Task: estimate the r²SCAN result for LaCoRuP2 (I-4m2).
Answer: Im ε_inter at ħω = 3 eV 9.8 and Im ε_inter at ħω = 5 eV 9.5

Q: What does r2SCAN+rVV10 give for monoclinic C2H4O (P2_1/c)?
A: The dE_g/dP is 61.4 meV/GPa, the calculated ∂E_g/∂(ln V) is -0.74 eV, the calculated dE_g^dir/d ln V is -1.10 eV and the bulk modulus is 12.0 GPa.

Q: What does r²SCAN give for tetragonal ScSr2SbO6 (I4/m)?
A: The electron density-of-states effective mass is 0.97 m₀, the N_c at 300 K is 2.4e+19 cm^-3, the spacing of the two lowest CBs is 1.18 eV, the hole effective mass m_p* is 2.0 m₀, the valence-band density-of-states effective mass is 8.1 m₀ and the N_V (300 K) is 5.7e+20 cm^-3.

Task: estimate the HSE06 result for monoclinic Ga2Ba4O7 (P2_1/c).
Answer: calculated bandgap energy 5.04 eV

Task: estimate the HSE06 result for tetragonal GaCsH4 (P4_2/nmc).
Answer: calculated bandgap energy 5.74 eV

Q: What does r²SCAN give for tetragonal Al6RhSr (P4/mmm)?
A: The first-neighbor distance r(Rh–Al) is 2.54 Å, the shortest Al–Al bond length is 2.58 Å and the first-neighbor distance r(Sr–Al) is 3.30 Å.

Task: estimate the r2SCAN+U result for rhombohedral FrFeC2O6 (R-3).
Answer: m_e* in the ab plane 4.9 m₀

Q: What does r²SCAN give for monoclinic ordered RhSb0.5As0.5 (P2_1/m)?
A: The Im ε_inter at ħω = 3 eV is 14 and the Im ε_inter at ħω = 5 eV is 14.

Q: What does r²SCAN give for monoclinic ZnRu2La8 (C2/m)?
A: The ρλ figure of merit along the worst transport axis is 36.8 ×10⁻¹⁶ Ω m² and the current spin polarization is 7 %.

Q: What does r2SCAN+U give for monoclinic vanadium(III) sulphate (V2(SO4)3) (C2/c)?
A: The hole effective mass at 8 degrees from the direction perpendicular to the ab plane is 7.9 m₀, the hole effective mass along the b axis is 9.4 m₀ and the hole effective mass at 8 degrees from the crystallographic a direction is 17 m₀.

Task: estimate the r2SCAN+rVV10 result for triclinic C22H16F6O2S2 (P-1).
Answer: E_form -0.35 eV atom⁻¹

Q: What does r2SCAN+rVV10 give for triclinic C28H14Cl2N4 (P-1)?
A: The energy above the ground-state hull is 317 meV/atom, the E_coh is 5.55 eV atom⁻¹ and the ρ_calc is 1.57 g cm⁻³.

Q: What does r²SCAN give for monoclinic Zn2Ag4Sr3 (C2/m)?
A: The volume is 26.2 Å3/atom.

Task: estimate the r²SCAN result for monoclinic Fe3Ca8N8 (C2/m).
Answer: ρλ figure of merit along the worst transport axis 268 ×10⁻¹⁶ Ω m² and current spin polarization 100 %

Q: What does r²SCAN give for tetragonal CuNi9Sb2 (P4/mmm)?
A: The D(E_F) is 0.39 per eV per atom.

Q: What does r2SCAN+rVV10 shifted to the HSE06 gap give for triclinic ScNH3Br3 (P-1)?
A: The long-wavelength limit of the optical refractive index n_∞ is 1.86, the high-frequency relative permittivity is 3.46, the refractive index at 589 nm is 1.91, the long-wavelength refractive-index anisotropy is 0.062, the birefringence Δn at 589 nm is 0.071 and the Abbe coefficient is 23.

Task: estimate the r2SCAN+rVV10 result for trigonal AgErP2Se6 (P-31c).
Answer: B/G 1.87, longitudinal sound velocity 2.94 km/s, S-wave velocity V_S 1.64 km/s, average sound velocity 1.83 km/s, Debye temperature 186 K and theoretical minimum κ_L 0.40 W/m-K

Q: What does HSE06 give for monoclinic ordered W0.5Mo0.5O3 (P2_1/c)?
A: The calculated bandgap energy is 1.66 eV.

Task: estimate the r2SCAN+rVV10 result for monoclinic RbGeH2 (C2).
Answer: Rb 4p PDOS per atom integrated over occupied states 6.0, band center ε_4p − E_VBM of occupied Rb states -11.26 eV, Ge 4s PDOS per atom integrated over occupied states 1.5, band center ε_4s − E_VBM of occupied Ge states -7.22 eV, Ge 4p PDOS per atom integrated over occupied states 3.0 and band center ε_4p − E_VBM of occupied Ge states -1.92 eV

Q: What does r2SCAN+rVV10 shifted to the HSE06 gap give for monoclinic LiHCl2 (Cm)?
A: The long-wavelength limit of the optical refractive index n_∞ is 1.60, the high-frequency relative permittivity is 2.57, the refractive index at 589 nm is 1.62, the long-wavelength refractive-index anisotropy is 0.162, the birefringence Δn at 589 nm is 0.172 and the Abbe coefficient is 50.

Q: What does r²SCAN give for tetragonal Ru3MnTa2 (P4/mmm)?
A: The shear modulus of elasticity is 105 GPa, the tensile modulus is 271 GPa, the negative ratio of transverse to axial strain is 0.29, the ρ_calc is 13.1 g cm⁻³, the bulk modulus is 212 GPa and the A^U is 0.14.

Task: estimate the r²SCAN result for rhombohedral AuPd2RhSc4 (R-3m).
Answer: bare intraband plasma frequency ħω_p 5.60 eV, unscreened plasma energy (minimum over polarisation directions) 5.45 eV, lowest plasmon excitation energy 11.35 eV, Q_LSP (−ε′/ε″) at 633 nm 0.54, solar absorptance at zero transmittance 38 % and daylight transmittance of a 10 nm film 51 %

Task: estimate the HSE06 result for monoclinic Ti3In4Br12 (Cm).
Answer: calculated bandgap energy 1.72 eV

Task: estimate the r²SCAN result for orthorhombic MnTiSb (Pnma).
Answer: saturation magnetization 0.43 T and degree of spin polarisation at the Fermi energy -57 %